optB88-vdW//r2SCAN+rVV10 run on a-HfO2 slab with 6.7 surface OH per nm², reaction O-H* + Hf(NMe2)4 → O-Hf(NMe2)3* + HNMe2 (Hf(NMe2)4 = tetrakis(dimethylamido)hafnium) at a full inhibitor layer of butanoic acid (bound by nPrCOOH + OH* → C4H7O2* + H2O; 5.0 per nm²), A = 1.19 nm² per cell (remark: not checked against measurements; from a constrained structure, not a true saddle; one patch of a glass that a learned potential made) finished: transition-state energy relative to the separated reactants = 5.27 eV, reaction barrier from the adsorbed state = 6.24 eV, transition-state destabilization by the inhibitor (positive if raised), inhibited minus uninhibited surface at their respective best sites = 7.29 eV